DFT results

When AgCoS2 (R3m) is calculated with r2SCAN+rVV10, the formation enthalpy is -0.37 eV per atom.
When MgMn4O8 (Cm) is calculated with r2SCAN, the formation enthalpy is -2.21 eV per atom.
When double perovskite Sr$_2$FeOsO$_6$ is calculated with r2SCAN with spin-orbit coupling in second variation, the orbital moment m$_L$ of the most magnetic atom calculated with r²SCAN is 0.045 μ_B.
When Al$_5$CrO$_6$(OH)$_6$ (No. 11) is calculated with r2SCAN+U, the K$_0$ is 154 GPa.
When V$_2$PtC (No. 194) is calculated with r2SCAN, the total magnetic moment per atom is 0.00 μB/atom.
We ran PBE on Li$_4$BO$_2$I$_3$ (No. 5) and found that its crystallographic density D$_x$ is 2.98 g cm⁻³ and its crystal binding energy relative to isolated atoms is 3.94 eV per atom.
We ran PBE on ReMn$_2$ (No. 63) and found that its formation enthalpy is 0.08 eV per atom.
When Rb$_2$RhH$_5$ (No. 42) is calculated with r2SCAN, the total magnetic moment per atom is 0.00 μB/atom.
When Rb$_2$MnBr$_6$ (No. 225) is calculated with r2SCAN+rVV10, the crystallographic density D$_x$ is 4.31 g cm⁻³, the energy above the convex hull of competing phases is -38 meV/atom and the crystal binding energy relative to isolated atoms is 2.95 eV per atom.
We ran PBE on TbB3O6 (R3) and found that its K$_0$ is 163 GPa.
We ran PBEsol+DMFT at 600 K with a fixed double counting, paramagnetic on MgFeGe (No. 129) (double counting: fixed, kelvin: 600) and found that its theoretical paramagnetic-phase band gap from dynamical mean-field theory is 0.0 eV, its ratio of the DMFT effective mass to the band mass is 3.7, its DMFT-calculated electronic heat capacity coefficient per f.u. is 32.8 mJ/(mol K²), its maximum single-axis long-lived local moment of the paramagnetic phase from DMFT is 1.6 μ_B and its maximum DMFT instantaneous local moment √⟨m_z²⟩ is 2.21 μ_B.
We ran r2SCAN on Ag$_2$Nb$_4$O$_{11}$ (No. 2) and found that its formation enthalpy is -2.39 eV per atom.
When CsTl3F4 (Pmc21) is calculated with r2SCAN, the total magnetic moment per atom is 0.00 μB/atom.
We ran r2SCAN on Tl$_2$CrCl$_4$ (No. 139) and found that its total magnetic moment per atom is 0.57 μB/atom.
When BaNpN$_2$ (No. 194) is calculated with r2SCAN, the crystallographic density D$_x$ is 9.40 g cm⁻³, the energy above the convex hull of competing phases is -25 meV/atom, the crystal binding energy relative to isolated atoms is 5.25 eV per atom and the Fermi-level density of states is 0.51 per eV per atom.
When AgPdF$_6$ (No. 2) is calculated with PBE, the total magnetic moment per atom is 0.12 μB/atom.